Simulation summary

compound	symmetry	case	method	remark	electron affinity [eV]	experimental value
CuPt-type Ga0.5In0.5As (11-20)	-	4.2 Å film	DFT (PBEsol)	-	3.65	-
HfO2	-	(100) film, about 12 Å thick	DFT (PBEsol)	-	3.73	-
B1 magnesium sulphide (001)	-	15.5 Å film	DFT (PBE)	-	2.64	-
marcasite-type osmium diphosphide (010)	Pnnm	14.7 Å film	LAK	-	4.81	-
Cs1 F1 La1 N1 (11-20)	R3m	7.7 Å film	r2SCAN meta-GGA	-	0.86	-
Ge4 Si1 Sn1 (100)	Imm2	6.1 Å film, hydrogen-capped	DFT (PBE)	-	3.51	-
In3P2As	P3m1	(11-20) surface, 8.4 Å film	DFT-LDA	-	4.19	-
Pt4O4SeS3	P3m1	sheet, 1 layer	r2SCAN+rVV10	doubtful	4.27	-
Ca2NH (calcium nitride hydride)	P-3m1	(11-20) face, 5.3 Å film	PBEsol+D3	-	1.82	-
B3 zinc(II) oxide (110)	-	6.5 Å film	DFT (PBE)	-	4.65	ZnO (P63mc): electron affinity = 4.35 eV (approximate)
As2 Be2 Mg1 (11-20)	P-3m1	7.5 Å film	r2SCAN meta-GGA	-	3.49	-
Bi1 Li1 Se1 Te1 (100)	Pmn21	4.5 Å film	DFT (PBEsol)	-	3.66	-
thortveitite-type magnesium pyroarsenate (110)	C2/m	15.3 Å film	DFT (PBEsol)	-	4.19	-
villiaumite (sodium fluoride)	-	(001) face, 6.8 Å film	HSE06@PBE	-	0.84	-
Janus SnSSe	P3m1	sheet, 2 layers	r2SCAN+D3(BJ)	doubtful	5.53	-
ordered InAs0.5P0.5 (11-20)	P3m1	6.3 Å film	r2SCAN+rVV10	-	4.18	-